First-principles data

compound & system & theory & remark & result \\
\hline
amorphous SiO2 with 4.1 OH per nm² & C atom (in C4H12NSi; bonded to 3 H and N; one of 2 alike) of the adsorbed product of the step O-H* + SiMe2(NMe2)2 → O-SiMe2(NMe2)* + HNMe2, coverage 0.69 per nm² & PBEsol ΔSCF on r²SCAN+rVV10 geometries & not checked against measurements; one small patch, and a learned potential made the glass; the surface is metastable, as it has a lower form; the product may have lower forms & C 1s core-level binding energy minus that of C bonded to 3 H and one N in SiMe2(NMe2)2(g) 0.16 eV \\
hydroxylated anatase TiO2(001) surface (4.7 terminal OH/nm²) & C atom (in CH3O3S; bonded to 3 H and S) of reacted MeSO3H (split into CH3O3S (on Ti) and H (on O)), adsorbed at a surface density of 0.78 × 10¹⁴ per cm² & r²SCAN ΔSCF on r²SCAN+rVV10 geometries & not checked against measurements; the real surface's full reconstruction is left out; other products may be lower & ΔE_B(C 1s) relative to gas-phase MeSO3H (C bound to 3 H and S) -0.52 eV; initial-state part of the C 1s shift (relative to C bonded to 3 H and S in gaseous MeSO3H) 0.63 eV; final-state (screening) part of the C 1s shift (relative to C bonded to 3 H and S in gaseous MeSO3H) -1.15 eV \\